r²SCAN run on MgMnBi₂S₄Cl₂ (No. 12), neutral V_Bi defect, 30-atom cell (remark: not the ground state) finished: total magnetization of the cell = 12 μB, maximum local spin moment = 4.144 μB
r²SCAN+D4 run on Hg₂ZnSTe₂ (No. 8), As_Te defect (site 2 of 4), 25% As finished: calculated occupied-unoccupied gap = 0.000 eV
r²SCAN run on BaPbZr₂O₆ (No. 8) finished: a = 5.979 angstrom, lattice constant b = 5.912 angstrom, c = 8.364 angstrom
GGA-PBEsol run on MgScPtCu (F-43m), Ni substituting for Pt, 1 in 8 finished: energy of substitution = 1.6 eV
LDA run on KLiO (Cmce), (001) surface, 12.8 Å film (remark: doubtful: it includes the strain energy of another functional's geometry) finished: surface energy per unit area = 1.0 J m⁻²
r²SCAN run on LaAu₃As₂ (No. 2), Ba_La defect, 1 in 4 (remark: doubtful: it includes the strain energy of another functional's geometry) finished: energy of substitution = 0.7 eV
r²SCAN run on Sc2IrCu (P4/mmm), neutral Ir-on-Cu antisite, 32-atom cell finished: electronic density of states near the Fermi level (within about 0.4 eV) = 0.520 states/eV per atom
r²SCAN run on pyrite-type GeN2 (Pa-3), Sn substituting for Ge, 1 in 8 finished: energy of substitution = 1.1 eV
MACE-MPA-0 (machine-learned potential) run on NiAs-type aluminium arsenide, Be_Al defect, 1 in 18 finished: energy of substitution = 1.1 eV
HSE06 run on EuCoO₃ (No. 62), (100) surface plane, 10.6 Å film finished: maximum local spin moment = 6.014 μB
GGA-PBEsol run on PtAu₅Cu₆ (No. 71), (001) surface plane, 11.8 Å film finished: surface energy per unit area = 1.5 J m⁻²
MS1 run on MgScNi₄ (No. 216), neutral Sc_Mg defect, 24-atom cell, from the pure elements (remark: doubtful: it includes the strain energy of another functional's geometry) finished: formation enthalpy = -0.6 eV
GGA-PBEsol run on Sr₂GdO₄ (No. 55) finished: B0 = 99 GPa
GGA-PBEsol run on SnAs (tin monoarsenide) (No. 107), (100) surface plane, 5.9 Å film finished: work function φ = 4.7 eV
TM run on YRuSn₃ (No. 107), Sc_Y defect, 1 in 5 finished: electronic density of states near the Fermi level (within about 0.4 eV) = 0.430 states/eV per atom
r²SCAN+D3(BJ)-ATM run on Zr2N2O (I4/mmm), (100) surface, 10.0 Å film finished: conduction band minimum below the vacuum level = 2.4 eV